Computed values

## InSeS2 (P1)
HSE06+D3(BJ) results
Γ-point frequency of the computational cell's topmost phonon branch: 384.1 cm^-1
energy relative to the composition-weighted average of InSe₃ and InS₃ in their P1 forms: -2.649 meV per atom

## Sn₂Zn₂Sb₃P (C2, No. 5)
r²SCAN results
Γ-point frequency of the computational cell's topmost phonon branch: 314.1 cm^-1
energy relative to the composition-weighted average of ZnSnP₂ and ZnSnSb₂ in their I4̄2d forms: 22.52 meV per atom